DFT results

PBEsol run on VOCl (vanadium(III) oxychloride), two-dimensional crystal finished: unit-cell parameter a = 3.274 angstrom, unit-cell edge length b = 3.833 angstrom, thickness d from the bottommost to the topmost atom = 4.967 angstrom
PBEsol run on GaAl3O6 (R3), Cd substituting for Ga, 1 in 4 finished: unit-cell parameter a = 4.872 angstrom, lattice constant c = 13.20 angstrom, ⟨dNN⟩ (dopant site, 6-fold coordination) = 2.189 angstrom, change in average atomic volume = 2.259 %
PBE+D3(BJ) run on SbNbS4 (P-6m2), tungsten dopant on a niobium site, substituted fraction x = 1/4 finished: unit-cell parameter a = 3.397 angstrom, lattice constant c = 12.07 angstrom, ⟨dNN⟩ (dopant site, 6-fold coordination) = 2.444 angstrom, change in average atomic volume = -0.247 %
PBE+D3(BJ) run on TaWS3Se (P3m1), niobium dopant on a tantalum site, 25% Nb doping finished: unit-cell parameter a = 3.255 angstrom, lattice constant c = 12.24 angstrom, ⟨dNN⟩ (dopant site, 6-fold coordination) = 2.512 angstrom, change in average atomic volume = -0.044 %
PBEsol run on Sc2InN3 (P-3m1), O substituting for N (next to 3 In and 3 Sc), 1 in 12 finished: unit-cell parameter a = 3.212 angstrom, lattice constant c = 7.817 angstrom, ⟨dNN⟩ (dopant site, 6-fold coordination) = 2.318 angstrom, change in average atomic volume = -0.097 %
PBE run on cubic lanthanum ferrite finished: unit-cell parameter a = 3.869 angstrom, mass density = 6.961 g cm⁻³, average nearest-neighbor distance ⟨dNN⟩ = 2.095 angstrom, Fe–neighbour distance averaged over the 6 closest atoms = 1.934 angstrom [lab value: LaFeO3 (orthorhombic perovskite, Pbnm, Pnma): density 6.705 g/cm³ (powder, XRD Rietveld refinement)]
PBE run on Nb2CTe (Imm2) finished: unit-cell parameter a = 3.209 angstrom, unit-cell edge length b = 3.330 angstrom, lattice constant c = 12.37 angstrom, mass density = 8.176 g cm⁻³, average nearest-neighbor distance ⟨dNN⟩ = 2.436 angstrom, separation of the closest pair of atoms = 2.278 angstrom
PBE+D3(BJ) run on WMoS2Te2 (P3m1), arsenic dopant on a sulfur site (next to 3 Mo), substituted fraction x = 1/8 finished: unit-cell parameter a = 3.332 angstrom, lattice constant c = 12.63 angstrom, ⟨dNN⟩ (dopant site, 3-fold coordination) = 2.519 angstrom, change in average atomic volume = 0.040 %
PBE+D3(BJ) run on InGaSe2 (P-6m2) finished: unit-cell parameter a = 3.895 angstrom, lattice constant c = 16.37 angstrom
PBE run on Si2CGe (P3m1) finished: unit-cell parameter a = 3.464 angstrom, lattice constant c = 17.81 angstrom
PBEsol run on Bi2O2S (bismuth oxysulfide) (I4/mmm), chlorine dopant on an oxygen site, substituted fraction x = 1/10 finished: unit-cell parameter a = 3.925 angstrom, lattice constant c = 12.03 angstrom, ⟨dNN⟩ (dopant site, 4-fold coordination) = 2.737 angstrom, change in average atomic volume = 6.729 %
r²SCAN+D3(BJ) run on BaSnF4 (P4/nmm), Pb substituting for Sn, 1 in 4 finished: unit-cell parameter a = 4.358 angstrom, ⟨dNN⟩ (dopant site, 5-fold coordination) = 2.324 angstrom, change in average atomic volume = 0.576 %